* CaNi2Al (space group R-3m): GGA-PBEsol (remark: without LO-TO splitting) highest phonon wavenumber at q = 0 (without LO–TO splitting) 375 cm^-1
* BeMgCd2Te4 (space group P-42m), +0.8% biaxial strain in the (001) plane: TASK calculated minimum vertical band gap 2.809 eV
* YSc2N (space group R-3m): MS-PBEl formation energy from the elements -0.8 eV per atom
* Ga5P2As2Sb (space group R3m), +1% biaxial strain in (10-10), no Poisson relaxation: LDA calculated bandgap energy 0.0 eV